## Mg2CdZn3O6 (P3m1)
MACE-MPA-0 (machine-learned potential) results
remark: without LO-TO splitting
highest-frequency Γ mode without LO–TO splitting: 530 cm⁻¹